MoPd₉Ag₂ (#123); r2SCAN meta-GGA; lattice constant a 3.932 Å; lattice constant c 11.85 Å
(110)-oriented MoPt₃Cu₂ surface (#123), thickness t = 11.7 Å; r2SCAN meta-GGA; density of states within about 0.2 eV of the Fermi level 0.772 states/eV per atom
(010)-oriented Rb₂P₂MnS₆ surface (#14), thickness t = 18.3 Å; HSE06 hybrid DFT; surface energy 0.11 J/m²
SrRhIrGe₂ (#119), neutral rhodium vacancy, supercell size: 25 atoms, reference: pure elements; GGA-PBEsol; formation energy 1.70 eV
Ru₄Pt₃ (#139), neutral ruthenium-on-platinum antisite (next to 8 Pt and 4 Ru), supercell size: 35 atoms; r2SCAN meta-GGA; density of states within about 0.4 eV of the Fermi level 0.902 states/eV per atom
In₂Ga₄PSb₅ (#156), substitutional tin on the antimony site (site 1 of 5), 1-in-20 replacement; r²SCAN+D3(BJ) (remark: doubtful: the moment doesn't fit the electron count, so bands are partly filled on this k-mesh); net spin moment of the cell 0.778 μB; largest spin moment on one atom 0.098 μB
Sr₂AgPdNi₂Au₆ (#5); BEEF-vdW (remark: doubtful: it includes the strain energy of another functional's geometry); energy of mixing from Sr2AgPdAu8 and Sr2AgPdNi8 in the P-6m2 structure -11.34 meV/atom
chalcopyrite CdSnAs₂, substitutional lithium on the cadmium site, 1-in-8 replacement; SG4; calculated gap between filled and empty levels 0.000 eV
Y₂SSeH₂ (#164); r²SCAN+rVV10; mean electron effective mass 0.30 electron masses
(110)-oriented Ti₄RuAg surface (#123), thickness t = 8.5 Å; r²SCAN+D3(BJ)-ATM; work function 4.12 eV
Sr₂MgCu₃As₄ (#115), substitutional phosphorus on the arsenic site (site 2 of 3), 1-in-16 replacement; vdW-DF-cx; density of states within about 0.4 eV of the Fermi level 0.178 states/eV per atom
(101)-oriented Ru₂ZnO₆ surface (#136), thickness t = 8.1 Å; HSE12s (remark: doubtful: it includes the strain energy of another functional's geometry); surface energy 0.45 J/m²
Na₂MnSiO₄ (#7), neutral oxygen vacancy (site 2 of 4), supercell size: 32 atoms; HSE06 hybrid DFT; calculated widest gap near the Fermi level 3.348 eV; calculated gap between filled and empty levels 3.348 eV; net spin moment of the cell 20 μB; largest spin moment on one atom 4.239 μB
(110)-oriented Mg₂Sc₃Cu surface (#123), thickness t = 9.2 Å; DFT-LDA (remark: doubtful: it includes the strain energy of another functional's geometry); surface energy 1.24 J/m²
Y3Ru3Zn8 (C2/m); HSE06 hybrid DFT; density of states within about 0.4 eV of the Fermi level 0.450 states/eV per atom
(001)-oriented ScAu₂Si surface (#63), thickness t = 10.4 Å; HSE06 hybrid DFT (remark: doubtful: it includes the strain energy of another functional's geometry); surface energy 1.55 J/m²